DFT results

| compound | symmetry | case | theory | remark | result |
|---|---|---|---|---|---|
| rhombohedral thallous hexafluorophosphate | R-3, #148 | - | HSE06 | - | CBM effective mass 0.76 mₑ |
| tetragonal CrV3 | P4/mmm, #123 | - | LDA+SOC | - | DOS near EF (about ±0.2 eV) 1.451 states/eV per atom; average Fermi velocity 3.633 10⁵ m/s |
| monoclinic HfPbK2Te4 | P2/m, #10 | at 2 GPa | BEEF-vdW | without LO-TO splitting | highest-frequency Γ mode without LO–TO splitting 165 cm^-1 |
| hexagonal Ga3RhIr2Mg3 | P-62m, #189 | - | PBEsol+DMFT | - | maximum long-time d-shell magnetic moment in the paramagnetic phase 0.045 Bohr magnetons; max. d-shell μ_inst 1.104 Bohr magnetons; quasiparticle mass enhancement 1.015 |